[r2SCAN meta-GGA] CdZn₅S₄Te₂ (space group No. 156), neutral S vacancy (site 2 of 4), supercell size: 36 atoms: avg. 1NN radial relaxation around the defect (+ outward, − inward) = -0.217 angstrom, largest atomic shift in the host crystal = 0.876 angstrom
[r2SCAN meta-GGA] manganese iron indium nitride Mn₂FeInN (space group No. 123), neutral Mn vacancy, supercell size: 30 atoms: avg. 1NN radial relaxation around the defect (+ outward, − inward) = 0.064 angstrom, largest atomic shift in the host crystal = 0.115 angstrom
[r2SCAN meta-GGA] Ga2Al5BAs8 (space group Fmm2), neutral Ga vacancy, 32-atom cell: avg. 1NN radial relaxation around the defect (+ outward, − inward) = -0.175 angstrom, largest atomic shift in the host crystal = 0.228 angstrom
[r2SCAN meta-GGA] KCr4O8 (space group I4/m), neutral O vacancy (site 1 of 2), 26-atom cell: avg. 1NN radial relaxation around the defect (+ outward, − inward) = 0.157 angstrom, largest atomic shift in the host crystal = 0.211 angstrom
[r2SCAN meta-GGA] intermetallic La₃ScPd₁₂ (space group No. 123), neutral Pd vacancy (site 5 of 5), supercell size: 32 atoms: avg. 1NN radial relaxation around the defect (+ outward, − inward) = -0.027 angstrom, largest atomic shift in the host crystal = 0.114 angstrom
[r2SCAN meta-GGA] intermetallic Y₆Rh₅Pd (space group No. 65), neutral Rh vacancy (site 2 of 3), supercell size: 36 atoms: avg. 1NN radial relaxation around the defect (+ outward, − inward) = -0.009 angstrom, largest atomic shift in the host crystal = 0.035 angstrom
[r2SCAN meta-GGA] scandium zirconium titanium phosphide ScZrTi₂P₂ (space group No. 107), neutral P vacancy (next to 4 Sc, 4 Ti and 1 Zr), supercell size: 30 atoms: avg. 1NN radial relaxation around the defect (+ outward, − inward) = 0.032 angstrom, largest atomic shift in the host crystal = 0.052 angstrom
[r2SCAN meta-GGA] barium titanium ruthenium oxide Ba₂TiRuO₆ (space group No. 123), neutral O vacancy (next to 2 Ru), supercell size: 40 atoms: avg. 1NN radial relaxation around the defect (+ outward, − inward) = 0.005 angstrom, largest atomic shift in the host crystal = 0.098 angstrom
[r2SCAN meta-GGA] Y₄As₃Te (space group No. 47), neutral Te vacancy, supercell size: 32 atoms: avg. 1NN radial relaxation around the defect (+ outward, − inward) = -0.059 angstrom, largest atomic shift in the host crystal = 0.114 angstrom
[HSE06 hybrid DFT] rubidium lithium zirconium telluride Rb₂Li₂ZrTe₄ (space group No. 5), neutral Te vacancy, supercell size: 36 atoms: avg. 1NN radial relaxation around the defect (+ outward, − inward) = -0.011 angstrom, largest atomic shift in the host crystal = 0.360 angstrom
[r2SCAN meta-GGA] intermetallic MgScPdNi (space group No. 216), neutral Pd vacancy, supercell size: 32 atoms: avg. 1NN radial relaxation around the defect (+ outward, − inward) = -0.059 angstrom, largest atomic shift in the host crystal = 0.115 angstrom
[r2SCAN meta-GGA] In4Al3Sb7 (space group Imm2), neutral In vacancy (site 2 of 2), 28-atom cell: avg. 1NN radial relaxation around the defect (+ outward, − inward) = -0.366 angstrom, largest atomic shift in the host crystal = 0.456 angstrom
[r2SCAN meta-GGA] intermetallic ScHfAg₄ (space group No. 123), neutral Sc vacancy, supercell size: 24 atoms: avg. 1NN radial relaxation around the defect (+ outward, − inward) = -0.067 angstrom, largest atomic shift in the host crystal = 0.086 angstrom
[r2SCAN meta-GGA] yttrium platinum aluminum silicide Y₂Pt₃AlSi₄ (space group No. 115), neutral Pt on the Y site, supercell size: 30 atoms: avg. 1NN radial relaxation around the defect (+ outward, − inward) = 0.003 angstrom, largest atomic shift in the host crystal = 0.166 angstrom
[r2SCAN meta-GGA] calcium iridium aluminum silicide CaIrAl₄Si₂ (space group No. 123), neutral Ir on the Al site, supercell size: 32 atoms: avg. 1NN radial relaxation around the defect (+ outward, − inward) = -0.052 angstrom, largest atomic shift in the host crystal = 0.100 angstrom
[r2SCAN meta-GGA] Hf5Ti3C8 (space group P1), neutral C vacancy (site 7 of 8), 48-atom cell: avg. 1NN radial relaxation around the defect (+ outward, − inward) = 0.126 angstrom, largest atomic shift in the host crystal = 0.163 angstrom
[r2SCAN meta-GGA] ordered Mg₀.₅Zn₀.₅Pd (space group No. 123), neutral Mg vacancy, supercell size: 32 atoms: avg. 1NN radial relaxation around the defect (+ outward, − inward) = -0.034 angstrom, largest atomic shift in the host crystal = 0.144 angstrom
[r2SCAN meta-GGA] cobalt aluminum germanide Co₂AlGe (space group No. 123), neutral Ge vacancy, supercell size: 32 atoms: avg. 1NN radial relaxation around the defect (+ outward, − inward) = -0.001 angstrom, largest atomic shift in the host crystal = 0.109 angstrom
[r2SCAN meta-GGA] intermetallic Ca₈Y (space group No. 139), neutral Ca vacancy (next to 10 Ca and 2 Y), supercell size: 27 atoms: avg. 1NN radial relaxation around the defect (+ outward, − inward) = -0.018 angstrom, largest atomic shift in the host crystal = 0.211 angstrom
[r2SCAN meta-GGA] intermetallic Mg₅Sc₄ (space group No. 139), neutral Mg vacancy (next to 8 Mg and 4 Sc), supercell size: 27 atoms: avg. 1NN radial relaxation around the defect (+ outward, − inward) = 0.002 angstrom, largest atomic shift in the host crystal = 0.054 angstrom
[r2SCAN meta-GGA] intermetallic Rh₃Ni₂ (space group No. 139), neutral Ni on the Rh site (next to 8 Ni and 4 Rh), supercell size: 25 atoms: avg. 1NN radial relaxation around the defect (+ outward, − inward) = -0.038 angstrom, largest atomic shift in the host crystal = 0.047 angstrom
[r2SCAN meta-GGA] intermetallic Mg₄PdAg₂ (space group No. 166), neutral Mg vacancy (7-fold site), supercell size: 28 atoms: avg. 1NN radial relaxation around the defect (+ outward, − inward) = -0.065 angstrom, largest atomic shift in the host crystal = 0.263 angstrom
[r2SCAN+D3(BJ)] ordered MoS₁.₂₅Se₀.₂₅Te₀.₅ (space group No. 6), neutral S vacancy (site 2 of 5), supercell size: 24 atoms: avg. 1NN radial relaxation around the defect (+ outward, − inward) = -0.018 angstrom, largest atomic shift in the host crystal = 0.053 angstrom
[r2SCAN meta-GGA] intermetallic Mg₆ZnAl (space group No. 156), neutral Mg on the Zn site, supercell size: 72 atoms: avg. 1NN radial relaxation around the defect (+ outward, − inward) = 0.060 angstrom, largest atomic shift in the host crystal = 0.065 angstrom